1. Ni₂Rh₇Sr₃ in R-3m, #166: r2SCAN resistivity times mean free path along worst axis 47.4 ×10⁻¹⁶ Ω m²
2. InNb₂Ta₂ in C2/m, #12: r2SCAN resistivity times mean free path along worst axis 15.2 ×10⁻¹⁶ Ω m²
3. AgHf₂Pd₉ in P4/mmm, #123: r2SCAN resistivity times mean free path along worst axis 49.7 ×10⁻¹⁶ Ω m²
4. ScCo4Si2 in P42/mnm: r2SCAN resistivity times mean free path along worst axis 20.2 ×10⁻¹⁶ Ω m², spin polarisation of current 59 %
5. hexagonal close-packed technetium: r2SCAN resistivity times mean free path along worst axis 5.68 ×10⁻¹⁶ Ω m²
6. CaRhSn₂ in Cmcm, #63: r2SCAN resistivity times mean free path along worst axis 24.6 ×10⁻¹⁶ Ω m²
7. AuOY₃ in Cmcm, #63: r2SCAN resistivity times mean free path along worst axis 67.6 ×10⁻¹⁶ Ω m²
8. Ga₄In₃Sn in Pmmn, #59: r2SCAN resistivity times mean free path along worst axis 16.8 ×10⁻¹⁶ Ω m²
9. Nb3CoAl3Ge2 in P-62m: r2SCAN resistivity times mean free path along worst axis 47.6 ×10⁻¹⁶ Ω m²
10. CGaSc₂ in P6₃/mmc, #194: r2SCAN resistivity times mean free path along worst axis 181 ×10⁻¹⁶ Ω m²
11. AgBa₂Zn₂ in Amm2, #38: r2SCAN resistivity times mean free path along worst axis 22.3 ×10⁻¹⁶ Ω m²
12. Mg2AuAl in P63/mmc: r2SCAN resistivity times mean free path along worst axis 31.0 ×10⁻¹⁶ Ω m²
13. Co₃Cu₃Te₈ in R-3m, #166: r2SCAN resistivity times mean free path along worst axis 28.5 ×10⁻¹⁶ Ω m²
14. Y2Ni4AgGe3 in P-4m2: r2SCAN resistivity times mean free path along worst axis 16.4 ×10⁻¹⁶ Ω m²
15. Cr₂Ni₉Ti in P4/mmm, #123: r2SCAN resistivity times mean free path along worst axis 27.3 ×10⁻¹⁶ Ω m², spin polarisation of current 17 %
16. LiPu₄Tl₅ in P4/mmm, #123: r2SCAN resistivity times mean free path along worst axis 69.1 ×10⁻¹⁶ Ω m²